Within hybrid DFT (HSE06), a Co-on-Hf substitution (CoHf) in HfZrO₄ (hafnium zirconate) (Pc) (polar orthorhombic phase, Hf and Zr in alternate (001) planes, charge -3, spin 1, about C1 symmetry, nucleus: O with 2 Zr at 2.09 to 2.14 Å and 1 Hf at 2.16 Å, 2.42 Å from the atom with the most spin) is found to have a principal ¹⁷O hyperfine value (smallest in size) of -7.13 MHz, a principal ¹⁷O hyperfine value (middle in size) of -7.24 MHz, a principal ¹⁷O hyperfine value (largest in size) of -11.3 MHz and a core-polarization part of the isotropic ¹⁷O hyperfine coupling of 0.43 MHz. SiH3N(CH3)2 adsorbed on Si-terminated C54-TiSi2(111) precovered with 3.7 N(CH3)2 per nm² (1.36 nm² cell) was studied in optB88-vdW//rev-vdW-DF2 (remark: the same calculation in rev-vdW-DF2 missed its lab check on clean surfaces; an adsorbed state may be short-lived; it may split as it lands), where its adsorption energy (negative if bound) equals -0.55 eV. Within DFT (r2SCAN), Nb-substituted α-Ga₂O₃ (R-3c, 1.56% Nb on the Ga site, 6.5×10²⁰ cm⁻³) (periodic dopants in charge state q = 0, undoped lattice parameters from r2SCAN, w/o SOC) (remark: the same calculation in HSE06 missed its lab check; dopant states pin the Fermi level, so the carrier count is an estimate) is found to have a calculated change in the band gap on doping (between the host-like band edges) of 0.067 eV. Y diffusion in bulk hcp Ru was studied in DFT (PBEsol) (remark: the same calculation in r2SCAN missed its lab check), where its activation energy including any defect formation equals 4.59 eV. Within RPBE//rev-vdW-DF2, SiH₂I₂* ⟶ SiH₂I* + I* on a 4.0 nm⁻² Cp-precovered, Si-terminated CoSi₂(111) surface (surface cell area 1.49 nm²) (remark: the layer has a lower arrangement that the search missed; a lower path may have been missed; no saddle, and the path may rise further) is found to have an energy of the proposed path's top relative to the gas-phase reactant of 2.35 eV. The reaction O-ZrCl3* + H2O → O-ZrCl2(OH)* + HCl (co-reactant's ligand exchange; following O-H* + ZrCl4 → O-ZrCl3* + HCl; the grafted Zr is bonded to two O and one OH of the surface) on hydroxylated m-HfO₂(1̄11) with 2.3 terminal and 2.3 bridging OH per nm² (1.31 nm² supercell) was studied in rev-vdW-DF2//r²SCAN+rVV10 (remark: not checked against measurements), where its adsorption energy before reaction (negative if bound) equals -1.33 eV, its reaction energy (from the separated reactants to the separated products) equals 0.33 eV, its reaction energy (from the separated reactants to the separated products, at the best site found) equals 0.01 eV, its reaction energy (from the separated reactants to the adsorbed products, before desorption) equals -0.18 eV and its desorption energy of the gaseous product equals 0.51 eV. adsorbed HCOOH on Me-amd-precovered (2.5 nm⁻²) Ir(111) (1.61 nm² cell, Me-amd: N,N'-dimethylacetamidinate) was studied in rev-vdW-DF2, where its longest O-C bond length within the adsorbate equals 1.34 Å, its C-H bond length within the adsorbate equals 1.12 Å and its O-H bond length within the adsorbate equals 1.01 Å. the aqueous cleavage of the Sn-O bond of Sn(OH)3-OSn(OH)2CH3 (a cluster model of a tin-oxo resist) by F⁻ (with 3 extra explicit water molecules and 1 M etchant, route where the new group first attaches to the metal) was studied in ωB97M-V/SMD//B3LYP-D4 (remark: this method missed its lab check; the metal has fewer neighbors than in many solids, so may react far more easily than its film; the metal may hold too few waters; ωB97M-V's barriers on metals are below measured ones; forms with a further bridge, which can be much lower, were left out), where its Gibbs energy barrier at 25 °C (largest rise from the reactants or any minimum reached first) equals 40.5 kJ/mol and its log10 of the Eyring rate per bond in s⁻¹ (25 °C, 1 mol/L of etchant) equals 5.7. A C atom (in C6H20GeHfN3O3; bonded to 3 H and N; one of 6 alike) of the adsorbed product of the step Ge-O-H* + Hf(NMe2)4 → Ge-O-Hf(NMe2)3* + HNMe2 (earlier: GeCl4 binds at O-H and loses Cl as HCl, then H2O replaces the grafted group's Cl with OH, releasing HCl (three times)) on α-cristobalite SiO2(101) with 4.9 single silanols per nm² (coverage 0.61 per nm²) was studied in HSE06 ΔSCF on r²SCAN+rVV10 geometries (remark: not checked against measurements; the product may have lower forms), where its core-level C 1s binding-energy shift (relative to C bonded to 3 H and N in gaseous Hf(NMe2)4, a mean over 8 such atoms) equals -0.31 eV. An O atom (bonded to 1 Ga and 2 Zn at 1.80 to 1.92 Å) in non-crystalline In–Ga–Zn oxide with [In]:[Ga]:[Zn] = 1:1:2 (undefected host, quenched structure no. 8) was studied in LAK on r²SCAN geometries (remark: such values missed their lab check; a learned potential made the glass), where its quadrupole coupling C_Q of ¹⁷O equals 4.34 MHz. La_Sr-doped cubic SrTiO₃ (Pm-3m) at 3.7% Sr-site occupancy (6.2×10^20 cm^-3) (periodic dopants in charge state q = 0, undoped lattice parameters from r2SCAN, w/o SOC) was studied in TASK on r²SCAN geometries (remark: the same calculation in HSE06 missed its lab check; forms that distort the whole host were lower), where its calculated change in the band gap (undoped host with as many electrons in jellium) equals 0.059 eV, its optical effective mass (undoped host with as many electrons in jellium) equals 0.746 m_e and its unscreened plasma energy (undoped host with as many electrons in jellium) equals 1.07 eV. the gas-phase dissociation TeCl(NHtBu) → Te(NHtBu) + Cl was studied in CCSD(T)//ωB97X-D3(BJ) (remark: not checked against measurements), where its bond dissociation energy at 0 K equals 2.75 eV. Cr in an interstitial position (Crᵢ) in orthorhombic antimony(III) selenide (Pnma) was studied in hybrid DFT (HSE06) (remark: a lower state may be missing; less sure for a partly filled d or f shell; a charge may not be stable; this method missed its lab check), where its transition level above valence band (-1/-3) equals 1.32 eV, its transition level below conduction band (-1/-3) equals 0.13 eV, its transition level above valence band (-3/-4) equals 1.39 eV and its transition level below conduction band (-3/-4) equals 0.05 eV. The band of the Ti-Cl stretch of Cl bonded to Ti (mixed with the Ti-Cl stretch of Cl bonded to Ga and Ti; Zn-O stretch of OH bonded to two Zn; the lower in wavenumber of 2 such; one mode per cell) at the reacting site after the step O-H* + TiCl4 → O-TiCl3* + HCl on amorphous InGaZnO4 with 6.9 OH per nm² (1.2 nm² cell) was studied in rev-vdW-DF2 (remark: one small patch, and a learned potential made the glass; the product may have lower forms), where its mean length of the stretching bonds equals 2.306 Å. Within ωB97M(2) with measured sublimation enthalpies, the reaction Pt(CH3)2(cod)(g) + 10 (CH3)2NNH2(g) → Pt(s) + 10 CH3NCH2(g) + 10 HCN(g) + 19 H2(g) (cod: 1,5-cyclooctadiene) (remark: the same calculation in ωB97M-V missed its lab check) is found to have a reaction enthalpy at 298 K of 13.36 eV. Within harmonic transition-state theory on optB88-vdW//rev-vdW-DF2, MoOCl₄(a) → MoOCl₃(a) + Cl(a) on Si-terminated t-MoSi₂(112) predosed to a coverage of 7.3 H atoms/nm² (surface cell area 1.24 nm²) (remark: the same calculation in rev-vdW-DF2 missed its lab check on clean surfaces' barriers; the layer rearranges into a higher form than its reference, and a lower one may exist; the saddle has no imaginary mode on a rigid slab; the surface itself rearranges; may be too fast, as any rise to the separated fragments isn't counted) is found to have a log10 of the forward rate constant in s⁻¹ (200 °C) of 9.4, a log10 of the forward rate constant in s⁻¹ (300 °C) of 10.0 and a log10 of the forward rate constant in s⁻¹ (400 °C) of 10.4.